Computed values

GFN1-xTB (tight binding) predicts that cubic AlGa3P4 (P-43m, No. 215) (biaxial ε_∥ = +1.2%, (001) plane) has a V/N of 22.5 A^3/atom. DFT-LDA predicts that cubic CdZnGa4O8 (F-43m, No. 216) has an electron effective mass m* of 0.21 m₀.